Computed values

* CdCrIO₆ (P312, #149): r2SCAN+U formation energy -1.25 eV/atom
* BiGaTeO6 (P-31c): DFT-HSE06 formation energy -1.34 eV/atom
* C14 Laves phase DyMg2 (P63/mmc): DFT-r2SCAN formation energy -0.10 eV/atom
* Sr₃AlAs₃ (Cmce, #64): DFT-r2SCAN formation energy -1.27 eV/atom